[DFT (LDA)] AbBcA BaCcB configuration of double-layer Al2Te3 (α-In2Se3 structure type, outer cations tetrahedral, inner cations octahedral), bottom-up stacking notation, uppercase anions (remark: not checked against measurements): valence band maximum relative to the vacuum above = -4.296 eV, conduction band minimum relative to the vacuum above = -3.660 eV
[r²SCAN+rVV10] two-layer ZrSSe on PtSe2 heterostructure in the AbC AcB stacking, with S-Zr-Se sequence from the bottom in the top layer, stacking order: bottom → top, anions: uppercase, in-plane lattices: strained to match (remark: not checked against measurements): valence band maximum relative to the vacuum above (at 0.17 of the way from Γ to K) = -5.950 eV, share of the valence band maximum on layer 1 from the bottom = 91 %, share of the valence band maximum on layer 2 from the bottom = 9 %, conduction band minimum relative to the vacuum above (at M) = -5.250 eV, share of the conduction band minimum on layer 1 from the bottom = 1 %, share of the conduction band minimum on layer 2 from the bottom = 99 %
[rev-vdW-DF2] ZrSSe-on-SnSe2 bilayer, AbC AbC stacked, with the ZrSSe layer ordered S-Zr-Se upward, stacking order: bottom → top, anions: uppercase, in-plane lattices: strained to match (remark: not checked against measurements): valence band maximum relative to the vacuum above = -6.027 eV, conduction band minimum relative to the vacuum above = -5.502 eV